Calculated properties

When TiFe5Co3 (Imm2) is calculated with SevenNet-l3i5 (machine-learned potential), the lowest optical-branch frequency at the BZ center (negative for an imaginary mode) is 91.52 1/cm.